DD-PBE0 gives V_O–H complex with a single H in low-density a-InGaZnO4 (density 5.24 g/cm³) (Fermi level at the CB minimum, reservoirs ½O2 and ½H2) (remark: a learned potential made the glass; not checked against measurements; some of its traps are shallow in r2SCAN, and may ionise in a larger cell) a standard deviation of the formation energy over sites, charge state -1 of 0.52 eV.